First-principles data

Formula  Symmetry  Theory  Result  measured
NP-SnPtLa  -  r2SCAN meta-GGA  mass density 10.37 g/cm^3; energy relative to the most stable decomposition products 14 meV atom⁻¹; cohesive energy per atom 5.44 eV/atom; density of states at the Fermi level 0.67 per eV per atom  -
Sr$_{2}$LiNI$_{2}$  P-3m1, #164  r2SCAN meta-GGA  mass density 4.65 g/cm^3; energy relative to the most stable decomposition products 24 meV atom⁻¹; cohesive energy per atom 3.40 eV/atom  -
chromium(II) fluoride  Cmce, #64  r2SCAN+U  mass density 3.65 g/cm^3; energy relative to the most stable decomposition products 48 meV atom⁻¹  CrF2 (P21/c): density = 3.79 g/cm³ (298 K)
CrV2O4  I41/amd  r2SCAN+U  mass density 4.85 g/cm^3; energy relative to the most stable decomposition products 94 meV atom⁻¹  -
Mn$_{12}$LaB$_{6}$  C2/m, #12  r2SCAN meta-GGA  mass density 6.56 g/cm^3; energy relative to the most stable decomposition products 82 meV atom⁻¹; cohesive energy per atom 4.42 eV/atom; density of states at the Fermi level 0.47 per eV per atom  -
ZrTi4CoSb2  I4/mcm  r2SCAN meta-GGA  mass density 6.66 g/cm^3; cohesive energy per atom 4.72 eV/atom; density of states at the Fermi level 0.793 per eV per atom  -
Al$_{2}$Ag$_{3}$Ba  P6/mmm, #191  r2SCAN meta-GGA  mass density 6.52 g/cm^3; energy relative to the most stable decomposition products 110 meV atom⁻¹; cohesive energy per atom 3.15 eV/atom; density of states at the Fermi level 0.59 per eV per atom  -
Ta$_{4}$C$_{2}$PS$_{2}$  P6$_{3}$/mmc, #194  r2SCAN+rVV10  mass density 10.50 g/cm^3; energy relative to the most stable decomposition products -4 meV atom⁻¹; cohesive energy per atom 7.50 eV/atom; density of states at the Fermi level 0.26 per eV per atom  -